First-principles data

| crystal | space group | functional | remark | result |
|---|---|---|---|---|
| CaNi4Si2 | I4/mcm | r²SCAN | - | bandwidth of hyperbolic dispersion 0.00 eV; avg. Im ε$_{inter}$ for λ from 800 to 2500 nm 34 |
| Pb$_{4}$P$_{6}$N$_{12}$S | I$\bar{4}$3m, #217 | r²SCAN + SOC | - | energy separation of the spin-split valence bands 0.00 meV; CB spin splitting 3 meV |
| Ga$_{2}$GeTe$_{4}$ | I$\bar{4}$2m, #121 | r²SCAN+rVV10 | - | density of states at the Fermi level with spin-orbit coupling 0.11 per eV per atom |
| Nb4AlC3 | P63/mmc | r²SCAN | - | density of electronic states at ε$_{F}$ 0.28 per eV per atom |
| BaPd$_{3}$In$_{2}$ | P6/mmm, #191 | r²SCAN | - | elastic stiffness C11 124 GPa; elastic stiffness C12 49.0 GPa; elastic stiffness C13 69.1 GPa; elastic stiffness C33 185 GPa; elastic stiffness C44 39.4 GPa |
| In$_{4}$GaBi | Immm, #71 | r²SCAN | - | reflectance (λ = 450 nm) 82 %; reflectance (λ = 550 nm) 81 %; reflectance (λ = 633 nm) 81 %; reflectance (λ = 650 nm) 81 % |
| Ba$_{2}$Zn$_{3}$Al$_{5}$ | Ibam, #72 | r²SCAN | - | main component V$_{zz}$ of the EFG tensor at Ba 3.58 ×10²¹ V/m²; Ba quadrupolar asymmetry parameter η$_{Q}$ 0.03; absolute value of the nuclear quadrupole coupling constant of barium 20.4 MHz; highest pure quadrupole resonance frequency of barium 10.2 MHz |
| Ag$_{2}$Zn | I4/mmm, #139 | r²SCAN | - | ρ × λ (worst axis) 10.5 ×10⁻¹⁶ Ω m² |
| MnPd4Pt | Cmmm | r²SCAN | - | absolute local spin moment on Mn including SOC 4.12 μB; absolute local spin moment on Pd including SOC 0.24 μB; absolute local spin moment on Pt including SOC 0.29 μB; net spin magnetic moment including spin–orbit interaction 5.36 μB per formula unit |
| ThCr2Si2-type Co2SmSi2 | - | r²SCAN | - | B$_{0}$ 150 GPa |
| Ba3ScP3 | P21/c | r²SCAN+rVV10 shifted to the HSE06 gap | - | refractive index at 589 nm at 33° to the c axis 3.17; principal refractive index at 589 nm (39° from a) 3.46; refractive index along the b axis at 589 nm 3.72 |
| ScCu2Ge2 | P4/nmm | r²SCAN | - | occupation n_3d per Sc atom 1.9; occupied Sc 3d band center relative to the Fermi level -2.13 eV; occupation n_3d per Cu atom 9.7; occupied Cu 3d band center relative to the Fermi level -3.76 eV; occupation n_4s per Ge atom 1.5; occupied Ge 4s band center relative to the Fermi level -9.12 eV |
| BaIn$_{2}$Al$_{2}$ | I4/mmm, #139 | r²SCAN | - | N_5d(E$_{F}$) of Ba in states/(eV·Ba atom) 0.16; N_5s(E$_{F}$) of In in states/(eV·In atom) 0.064; N_5p(E$_{F}$) of In in states/(eV·In atom) 0.14; N_3p(E$_{F}$) of Al in states/(eV·Al atom) 0.18 |
| Tl2WBr4Cl2 | C2/m | r²SCAN+U+rVV10 | - | conduction-band effective mass 1.60 mₑ |
| LaAg2F11 | Ibam | r²SCAN | - | mean net atomic charge of Ag from Bader analysis 1.66 e; mean net atomic charge of La from Bader analysis 2.46 e; mean net atomic charge of F from Bader analysis -0.52 e |
| Ca$_{4}$SiSb | P4/mmm, #123 | r²SCAN | - | free-carrier plasma frequency 2.48 eV; Fermi-surface rms average of v$_{F}$ 4.09 ×10⁵ m/s; bulk resistivity × electron mean free path 33.6 ×10⁻¹⁶ Ω m²; smallest principal plasma frequency 2.46 eV; plasma frequency along the direction where it is highest 2.52 eV; ρ$_{0λ}$ along the best axis 32.6 ×10⁻¹⁶ Ω m² |
| YNi2Si | P63/mmc | r²SCAN | - | ε$_{2}$ at 0.5 eV excluding the intraband (Drude) term 66; ε$_{2}$ at 0.75 eV excluding the intraband (Drude) term 25; ε$_{2}$ at 1 eV excluding the intraband (Drude) term 12; ε$_{2}$ at 1.25 eV excluding the intraband (Drude) term 7.9; ε$_{2}$ at 1.5 eV excluding the intraband (Drude) term 10; ε$_{2}$ at 2 eV excluding the intraband (Drude) term 14 |
| BaSrAu$_{2}$In$_{2}$ | P$\bar{3}$m1, #164 | r²SCAN | - | B$_{0}$ 42 GPa |
| Mg$_{6}$In$_{2}$Sn | P4$_{2}$/mnm, #136 | r²SCAN | metallic, and in good metals electrons carry most of the heat | ratio of bulk to shear moduli (K/G) 2.58; P-wave velocity V$_{P}$ 4.14 km s⁻¹; transverse acoustic velocity 2.09 km s⁻¹; average elastic wave velocity v$_{m}$ 2.35 km s⁻¹; T$_{Debye}$ 246 K; minimum lattice contribution to the thermal conductivity 0.58 W/mK |
| NiRh4CuAl2 | P4/mmm | r²SCAN | - | elastic stiffness C11 369 GPa; elastic stiffness C12 101 GPa; elastic stiffness C13 179 GPa; elastic stiffness C33 292 GPa; elastic stiffness C44 134 GPa; elastic stiffness C66 57.2 GPa |
| Hf$_{2}$Mn$_{5}$B$_{4}$ | Fmmm, #69 | r²SCAN | - | elastic stiffness C44 137 GPa; elastic stiffness C55 80.1 GPa; elastic stiffness C66 135 GPa |
| LiYW2O8 | P2/c | r²SCAN | - | main component V$_{zz}$ of the EFG tensor at W 24.2 ×10²¹ V/m²; W quadrupolar asymmetry parameter η$_{Q}$ 0.97 |
| PdTi$_{2}$S$_{4}$ | Fd$\bar{3}$m, #227 | r²SCAN | - | wavelength at the reflectance minimum 410 nm; reflectance at the dip 26 % |
| RaSr(O$_{2}$)$_{2}$ | C2/m, #12 | r²SCAN | - | E above hull 59 meV per atom; cohesive energy (E$_{coh}$) 4.41 eV per atom; ρ 6.17 g/cc; formation enthalpy with spin-orbit coupling -1.972 eV per atom |